According to r²SCAN, the rhenium self-interstitial (Reᵢ) in orthorhombic Al₆Re (space group Cmcm) (remark: not checked against measurements) has an effective formation energy at 300 °C and exact stoichiometry of 2.77 eV.

At the RPBE level, the Si vacancy on Si-terminated C11b WSi2(101) (ideal cut, lowest-energy termination) (remark: not checked against measurements; this ideal face wouldn't be stable in equilibrium; may not be converged with the cell's size) shows an effective formation energy with chemical potentials set by the stoichiometric bulk crystal at 300 °C of 1.95 eV.

According to RPBE, complex of one Mo atom on an Si site and one Si vacancy in tetragonal moly disilicide (MoSi₂) (space group I4/mmm) (remark: the same calculation in r2SCAN missed its lab check on diffusion in compounds; uses lower magnetic states in which it wasn't relaxed; may not be converged with the cell's size) has an effective formation energy at 300 °C and exact stoichiometry of 5.14 eV.